DFT results

compound	space group	system	method	50% thermal conductivity accumulation frequency [cm-1]	90% thermal conductivity accumulation frequency [cm-1]
johachidolite AlCaB3O7	-	evaluated at temperature T = 300 K	r2SCAN meta-GGA	127	491
GaAgLa2Se5	Cmc21, orthorhombic	evaluated at temperature T = 300 K	r²SCAN+rVV10	27	123
La2Te2S	Cmc21	at 300 K	r²SCAN+rVV10	37	94
Y2NiMnO6	P21/c	at 600 K	r²SCAN+U	74	226
IrCa3O6	P21/c, monoclinic	evaluated at temperature T = 300 K	r2SCAN meta-GGA	58	189
monoclinic WZnSr2O6	-	evaluated at temperature T = 600 K	r2SCAN meta-GGA	68	404
CoMgGe2O6	P-1, triclinic	evaluated at temperature T = 300 K	r²SCAN+U	71	179
AlScAg2Se4	Pmn21, orthorhombic	evaluated at temperature T = 300 K	r²SCAN+rVV10	26	195
D022 Al3Nb	I4/mmm, tetragonal	evaluated at temperature T = 300 K	r2SCAN meta-GGA	173	283
GdKGeS4	P21, monoclinic	evaluated at temperature T = 300 K	r²SCAN+rVV10	33	89
Al2MgTe2Se2	P1, triclinic	evaluated at temperature T = 600 K	r²SCAN+rVV10	37	89
AgBaB9O15	R3c, rhombohedral	evaluated at temperature T = 300 K	r2SCAN meta-GGA	254	614